Simulation summary

When the reaction IrF6* + Al* → IrF5* + AlF* on Al/Ir-terminated IrAl(110) precovered with 3.9 Al per nm² (1.02 nm² cell) is calculated with harmonic transition-state theory on rev-vdW-DF2 (remark: this method missed its lab check on clean surfaces' barriers; an adsorbed state may be short-lived; it may split as it lands; the saddle is mainly another motion than the bond's breaking; may be too fast, as any rise to the separated fragments isn't counted; further bonds break past the saddle), the log10 of the forward rate constant in site⁻¹ s⁻¹ at 200 °C and unit coverages is 9.1, the log10 of the forward rate constant in site⁻¹ s⁻¹ at 300 °C and unit coverages is 9.8 and the log10 of the forward rate constant in site⁻¹ s⁻¹ at 400 °C and unit coverages is 10.2. We ran HSE06 on r2SCAN geometries on an O atom (bonded to 4 In; 3.72 Å from the defect) at an O vacancy (charge 0; the missing O was bonded to 3 In and 1 Zn; nearest metals In at 2.0 Å, In at 2.2 Å, In at 2.5 Å, Zn at 3.3 Å and In at 3.5 Å) in amorphous In-Zn oxide (In:Zn = 5:1) (remark: such values missed their lab check; a learned potential made the glass; it may ionize in a larger cell) and found that its nuclear quadrupole coupling constant C_Q of ¹⁷O is -2.32 MHz. When an O atom (bonded to 2 In and 2 Zn; 1.94 Å from the defect) at interstitial H (charge +1; as a hydroxyl; nearest metals Zn at 2.5 Å, Zn at 2.5 Å, Zn at 2.5 Å, In at 2.7 Å and In at 2.8 Å) in amorphous indium zinc oxide with an atomic In:Zn ratio of 1:1 is calculated with DFT (r2SCAN) (remark: such values missed their lab check; a learned potential made the glass; includes a lasting rearrangement of the glass), the nuclear quadrupole coupling constant C_Q of ¹⁷O is 1.40 MHz and the EFG asymmetry parameter η is 0.42. When a recoil event initiated on the tungsten sublattice of tungsten(IV) sulfide (WS2) (2H, 6-fold S-coordinated, 150 atoms at 0 K, r2SCAN+rVV10 cell, knock-on direction ~3° off [10-10], 65° off a bond direction, 1.4 Å miss distance to the W atom 2.8 Å downstream, E_PKA = 35.7 eV, one trajectory) is calculated with r2SCAN molecular dynamics, the time to peak potential energy is 165.3 fs, the displacement of the primary knock-on atom from its lattice site at maximum potential energy is 2.91 angstrom, the minimum S–S distance reached in the cell is 1.98 angstrom, the d_min(S–W) reached in the cell is 2.01 angstrom and the minimum W–W distance reached in the cell is 1.97 angstrom.